Relaxed structures from a DFT study of S on O's site next to W on Hf's site in HfO2 (P21/c); on the O site with 4 Hf at a mean 2.20 Å

They can include metastable forms, forms that only their symmetry keeps from distorting, and reference structures, such as a clean host or a free molecule. Many lattices were held, and may come from another functional. Learned potentials proposed many of the starting structures, and made any amorphous part.

A supercell with the defect (47 Hf, 95 O, 1 S and 1 W atoms, charge +1, net moment 1 μB), relaxed in HSE06:
144
Lattice="-4.2489 10.3633 -5.2169 4.2489 10.3633 5.2169 11.0918 -5.1816 -5.2374" pbc="T T T"
W 7.837 5.625 -8.769
O 6.262 6.537 -7.928
O 6.641 9.04 -7.722
O 6.655 3.902 -7.645
O 8.49 0.911 -7.074
O 8.498 11.243 -7.05
O 3.386 6.08 -7.043
O 8.476 6.059 -6.974
Hf 5.071 10.157 -6.763
Hf 5.081 4.955 -6.714
Hf 7.309 2.4 -6.308
Hf 2.193 7.563 -6.311
Hf 7.278 7.626 -6.244
O -1.131 8.562 -6.089
O 9.014 -1.692 -6.026
O 3.906 3.464 -6.006
O 9.031 3.478 -6.03
O 3.91 8.651 -6.023
O 9.022 8.651 -6.022
O 10.849 1.274 -5.358
O 5.739 11.613 -5.35
O 10.885 11.607 -5.392
O 10.884 -3.834 -5.287
O 5.742 1.263 -5.343
O 0.641 6.431 -5.338
O 5.736 6.446 -5.334
O 10.849 6.439 -5.338
O 0.61 11.623 -5.325
O 6.207 3.929 -5.076
O 1.101 9.113 -5.1
O 6.213 9.107 -5.11
O 8.05 1.729 -4.429
O 2.935 6.897 -4.422
O 8.039 6.924 -4.401
O 2.932 12.077 -4.427
O 8.018 12.065 -4.442
O -2.211 12.123 -4.334
Hf 9.763 -2.344 -4.168
Hf -0.476 7.981 -4.166
Hf 4.671 13.15 -4.161
Hf 4.648 2.801 -4.127
Hf 9.763 2.808 -4.149
Hf 4.635 7.983 -4.135
Hf 9.768 8.003 -4.135
Hf -0.398 13.199 -4.116
Hf 9.669 13.15 -4.085
Hf 6.869 0.224 -3.708
Hf 11.993 0.224 -3.712
Hf 1.758 5.4 -3.702
Hf 6.873 5.398 -3.687
Hf 11.958 5.41 -3.722
Hf 1.759 10.58 -3.696
Hf 6.856 10.567 -3.69
Hf 11.991 10.591 -3.73
Hf 6.879 15.773 -3.704
O 8.585 -0.853 -3.426
O 3.467 4.301 -3.404
O 8.598 4.323 -3.425
O 3.467 9.489 -3.413
O 8.59 9.505 -3.42
O -1.678 9.578 -3.373
O 3.523 14.654 -3.447
O 8.57 14.662 -3.377
O 5.303 1.33 -2.724
O 10.43 1.343 -2.741
O 0.194 6.52 -2.74
O 5.303 6.513 -2.729
O 10.409 6.529 -2.732
O 0.183 11.702 -2.712
O 5.302 11.687 -2.725
O 10.421 11.714 -2.743
O 5.319 16.873 -2.733
O 5.787 -1.335 -2.51
O 0.664 3.842 -2.501
O 5.779 3.843 -2.491
O 10.903 3.856 -2.518
O 0.641 9.025 -2.503
O 5.781 9.025 -2.512
O 10.899 9.044 -2.511
O 0.694 14.198 -2.514
O 5.818 14.192 -2.505
O 2.563 16.319 -1.868
O 2.484 0.86 -1.779
O 7.61 0.872 -1.826
O 2.493 6.043 -1.815
O 7.608 6.038 -1.797
O 12.71 6.087 -1.844
O 2.487 11.22 -1.805
O 7.622 11.242 -1.823
Hf 4.218 -0.217 -1.537
Hf -0.904 4.986 -1.537
Hf 4.209 4.959 -1.538
Hf 9.334 4.965 -1.534
Hf -0.845 10.135 -1.487
Hf 4.215 10.145 -1.531
Hf 9.334 10.153 -1.535
Hf -0.89 15.324 -1.532
Hf 4.281 15.292 -1.541
Hf 1.414 17.779 -1.217
Hf 1.31 2.4 -1.106
Hf 6.446 2.367 -1.095
Hf 11.559 2.38 -1.113
Hf 1.328 7.547 -1.091
Hf 6.444 7.56 -1.099
Hf 11.538 7.58 -1.092
Hf 1.339 12.74 -1.078
Hf 6.444 12.724 -1.076
O 3.042 3.446 -0.775
O 8.169 3.445 -0.826
O 13.271 3.473 -0.806
O 3.046 8.632 -0.814
O 8.166 8.642 -0.817
O 3.065 13.808 -0.816
O 4.887 6.429 -0.138
O 9.993 6.446 -0.123
O 4.872 11.61 -0.11
O 5.365 3.915 0.099
O 10.476 3.929 0.096
O 0.245 3.958 0.107
O 0.25 9.111 0.109
O 5.359 9.106 0.083
O 10.467 9.112 0.1
O 0.246 14.28 0.109
O 5.361 14.28 0.109
S 0.488 19.564 0.166
O 2.141 17.183 0.725
O 2.077 6.889 0.788
O 7.182 6.917 0.801
O 12.318 6.897 0.778
O 2.07 12.079 0.798
O 7.179 12.074 0.805
Hf 3.802 7.97 1.054
Hf 8.904 7.992 1.074
Hf 3.78 13.171 1.071
Hf 6.055 5.364 1.471
Hf 6.007 10.561 1.524
O 2.612 4.29 1.812
O 2.59 9.488 1.782
O 7.731 9.506 1.789
O 2.601 14.659 1.813
O 4.481 6.458 2.445
O 4.433 11.696 2.501
O 4.91 8.972 2.648
Hf 3.294 10.186 3.596
